Calculated properties

[PBEsol on r²SCAN geometries] Ti (space group P6₃/mmc, no. 194), Na diffusing by the vacancy mechanism, substitutional on the Ti site, paired with V_Ti (remark: not checked against measurements; a structure wasn't relaxed in its final electronic state): migration barrier (in all three dimensions) = 0.69 eV, top of the highest hop in which the guest moves (above the lowest guest-vacancy pair) = 0.14 eV, solute-vacancy binding energy (positive if they attract) = 0.37 eV
[r²SCAN+rVV10] Si(100)-(2×1) passivated with one Cl per dimer atom (two per dimer), etch step (*Si)SiCl3 + Br(g) → *Si• + SiBrCl3(g) (Br• breaking the last Si-Si back bond; once the site has reacted with 2 Cl2), A = 1.18 nm² per surface cell (remark: not checked against measurements; includes the strain of a crowded layer; its electronic state is in doubt): desorption energy of the gaseous product = 0.32 eV
[r²SCAN+rVV10] hydroxylated α-cristobalite SiO₂(101) with 4.9 single silanols per nm², reaction O-SnMe(NMe2)2* + O3 → O-Sn(NMe2)2(OOOMe)* (oxidant's insertion; following O-H* + SnMe(NMe2)3 → O-SnMe(NMe2)2* + HNMe2; the grafted Sn is bonded to one O of the surface), lateral cell area of 1.63 nm² (remark: a structure isn't fully relaxed; its electronic state is in doubt; the surface has already gained unpaired spins): zero-point correction to the activation barrier (from the adsorbed state) = -0.06 eV
[rev-vdW-DF2] hydroxylated m-HfO₂(-111) with 2.3 terminal and 2.3 bridging OH groups per nm², band of the rock of CH3 bonded to Al (mixed with the rock of CH3 bonded to Al and Hf; 2 modes per cell) at the reacting site after the step O-H* + AlMe3 → O-AlMe2* + CH4, A_cell = 1.3 nm² (remark: such values missed their lab check in r2SCAN+rVV10; the product may have lower forms): harmonic wavenumber (intensity-weighted mean) = 672 cm-1
[RPBE//r²SCAN+rVV10] initially bare GaAs(110), after adsorbing 17.7 Cl per nm², reaction 1/2 Cl2(g) → Cl(surface), 1.35 nm² cell (remark: r2SCAN+rVV10 missed its lab check on metals; a rebuilt layer, which a real surface needn't reach): mean reaction energy (from 13.3 per nm² up to this coverage) = -0.64 eV
[ωB97X-D3(BJ)] prereaction complex for the ligand exchange PtH₃F₃(g) + AlH₃(g) → PtH₄F₂(g) + AlH₂F(g), total spin 1: Al-F distance (bond that the reaction forms) = 1.75 Å, Al-F Mayer bond order (bond that the reaction forms) = 0.83
[HSE06 on r²SCAN geometries] amorphous In-Ga-Zn oxide (In:Ga:Zn = 1:1:4), O atom (bonded to 4 Zn; 3.44 Å from the defect) at an O vacancy (charge 0; the missing O was bonded to 4 Zn; nearest metals Zn at 1.6 Å, Zn at 1.9 Å, Zn at 1.9 Å, Zn at 3.0 Å and In at 3.6 Å) (remark: such values missed their lab check; a learned potential made the glass): quadrupole coupling C_Q of ¹⁷O = 2.30 MHz
[r²SCAN-D4//ωB97X-D3(BJ)] bimolecular oxidative-addition reaction between RhCl(CO)(g) and SiHCl₃(g) producing RhH(SiCl₃)Cl(CO)(g) (remark: the same calculation in ωB97M-V missed its lab check on activation energies): transition-state enthalpy at 298 K (relative to the separated reactants, triplet path, step 2 of 2) = 0.0 kJ/mol
[r²SCAN ΔSCF on HSE06 geometries] a-Al₂O₃-coated a-InGaZnO₄, O atom (bonded to 2 Ga at 1.82 Å and 1 Zn at 1.92 Å; 3.0 Å from the defect's centre; 2.5 Å into the amorphous InGaZnO4 from the interface) at an O vacancy with added S (charge 0; 2.6 Å into the amorphous InGaZnO4 from the interface) in a stack (remark: atoms' shifts narrowly missed their lab check; one small model of the interface): core-level O 1s binding-energy shift (relative to the mean line inside the amorphous InGaZnO4 without the defect) = 0.36 eV
[LDA on r²SCAN+rVV10 geometries] TiN/Al₀.₆₇Sc₀.₃₃N/TiN stack in short circuit ((0001)-oriented wurtzite film, Ti-terminated (111) electrodes), thickness 8 cation planes, minority-cation zigzag chains, B1 TiN at the film's in-plane lattice, abrupt single-domain model, top electrode's interfacial metal atoms all swapped for Pt, P pointing up, toward the top interface (remark: not checked against measurements; the electrode is strained by up to 5.6%; an electrode reconstructed): out-of-plane electric field in the film (negative if it opposes the polarization) = 8.3 MV/cm
[r²SCAN-D4//ωB97X-D3(BJ)] gaseous Ga(NH2)(NHtBu)2, name: amidobis(tert-butylamido)gallium (remark: this method's mean absolute error is over its lab check's limit): vertical ionization energy = 7.37 eV
[optB88-vdW//rev-vdW-DF2] SiH₃Cl adsorbed on silicon-terminated IrSi(011) (lattice axes b < a < c) with a precoverage of 7.6 Si per nm², lateral cell area: 1.57 nm² (remark: the same calculation in rev-vdW-DF2 missed its lab check on clean surfaces): adsorption energy (negative if bound) = -0.45 eV